When a free-standing (111) nanofilm (thickness 1.13 nm) of Pt (Fm$\bar{3}$m) (5 atomic layers thick, top surface covered by an ordered nitrogen overlayer at 7.5 atoms nm⁻², T = 300 K, current ∥ [1$\bar{2}$1]) is calculated with PBEsol (remark: not checked against measurements; the adsorbed layer is unstable against desorbing as molecules), the ballistic conductance per unit width for a Fermi level shift of -0.2 eV is 19.3 G₀/nm, the ballistic conductance per unit width for a Fermi level shift of -0.1 eV is 19.8 G₀/nm, the ballistic conductance per unit width for a Fermi level shift of +0.1 eV is 16.4 G₀/nm and the ballistic conductance per unit width for a Fermi level shift of +0.2 eV is 14.6 G₀/nm.

We ran HISS on a Se vacancy with added 2 F near the interface of amorphous Al2O3 on monolayer WSe2 (1.6 Å from interface 1 in monolayer WSe$_2$) (remark: one site in one model; includes a wider rearrangement of the stack; not checked against measurements) and found that its E$_B$ (positive = exothermic binding) from 2 atomic F, same charge 0 on both sides of the reaction is 9.04 eV, its E$_B$ (positive = exothermic binding) from 2 atomic F, same charge -1 on both sides of the reaction is 9.26 eV, its binding energy (positive if bound) relative to 2 free F atoms (Fermi level at the VBM of monolayer WSe2) is 9.04 eV and its binding energy (positive if bound) relative to 2 free F atoms (Fermi level at mid-gap of monolayer WSe2) is 9.04 eV.

We ran r2SCAN on r2SCAN+rVV10 geometries on a Si atom (in Cl4Si2; bonded to 3 Cl and Si) of reacted Si2Cl6 (split into Cl4Si2 (on O) and 2 × Cl (on Hf)) on hydroxylated ($\bar{1}$11) surface of monoclinic HfO$_2$ (2.3 terminal OH/nm², 2.3 bridging OH/nm², 2.3 H$_2$O/nm²) (at a coverage of 0.76/nm²) (remark: other products may be lower) and found that its Q$_{Bader}$ of Si (ground state) is 2.06 e, its Bader atomic charge q(Si) in the core-hole final state, hole charge counted is 1.37 e and its adsorbate Bader electron gain in the core-hole state (overstates charge transfer) is 0.18.

When substitutional Er on the Be site (ErBe) in wurtzite BeO (P6$_3$mc) is calculated with DD-RSH-CAM (remark: an unsure finite-size correction; the host's gap may be too wide; this method missed its lab check; 4f levels left out), the (-3/-5) level relative to the valence band maximum is 10.86 eV and the (-3/-5) level's depth below the conduction band minimum is 0.80 eV.

When the band of the Ru-C stretch of CH bonded to two C and Ru (mixed with the antisymmetric Ru-C stretch of C bonded to two C and three Ru; one mode per cell) at the reacting site after the step RuCp2 → C10H9Ru* + H* (RuCp2 dissociates at a C-H bond of a ring) on O/Ru(0001) at θ = 1/4 ML, hcp hollow sites, (2×2) (slab model with a cell area of 1.0 nm²) is calculated with PBEsol (remark: not checked against measurements; the product may have lower forms), the infrared band strength per cell for out-of-plane polarisation is 7.4 km/mol.

We ran optB88-vdW//rev-vdW-DF2 on the splitting of adsorbed Nb(CH$_3$)$_3$Cl$_2$ into adsorbed Nb(CH$_3$)$_3$Cl and one chlorine adatom on Si-terminated NbSi$_2$(10$\bar{1}$2) with silicon predeposited at an areal density of 13.7 atoms/nm² (periodic surface cell of 1.53 square nanometres) (remark: the same calculation in rev-vdW-DF2 missed its lab check on clean surfaces' barriers; the layer has a lower arrangement that the search missed; the barrier may be too high, as the path starts above the reactants' lowest state) and found that its transition-state energy referenced to the vapour-phase reactant is -0.15 eV and its TS energy shift, covered minus clean surface, gas-referenced is 1.15 eV.

We ran r2SCAN+rVV10 on the reaction Si-O + NH3 → Si-NH2 + H-O of one molecule with one Si-O bond in CaMgSi$_2$O$_6$ with an amorphous structure (at the transition state, for one typical 1.68 Å Si–O bond, with the attacked Si bonded to 4 O and the leaving O to 2 Si and 1 Ca at 89° and 124° to the bond) (remark: a learned potential made the glass; other bonds change too; the highest of 2 saddles) and found that its distance of the departing oxygen atom from the attacked silicon atom is 2.46 angstrom, its Si–N_mol distance at the attacked Si is 1.88 angstrom, its distance between the attacking molecule's nitrogen and the transferring hydrogen is 1.02 angstrom and its r(leaving O···transferred H) is 1.93 angstrom.

When substitutional vanadium on the As site in alpha-As$_2$Te$_3$ (4i Wyckoff site, 6 Te neighbours, mean distance 2.87 Å, chemical potentials set to the elemental phases) is calculated with r2SCAN+rVV10 with HSE06 band edges (remark: not checked against measurements), the defect formation energy at mid-gap is -1.32 eV and the equilibrium charge state for a mid-gap Fermi level is 0.00 e.